DFT results

rearranged form of hydroxylated hexagonal La2O3(0001), with OH, recoil ejection of OH from the surface, COM kick to OH along the outward normal, E_recoil = 6.239 eV, 2 O-La bonds to slab, group's O at depth 0.76 Å from topmost atom, A_cell = 1.20 nm², T = 0 K, one run / r²SCAN molecular dynamics / kinetic energy of the OH along the normal (at 54.62 fs) 2.14 eV / kinetic energy of the OH along the normal (at 65.12 fs) 1.87 eV